Computed values

Formula, Symmetry, Case, Functional, Remark, Result
VCrIr₃Co₃, "P6̄m2, hexagonal", -, r2SCAN, doubtful, lowest ω_opt(Γ) (< 0 if imaginary) 98.28 1/cm
Ba6HfO8, Fm-3m, at 4 GPa, HSE06, -, computed minimum vertical band gap 3.913 eV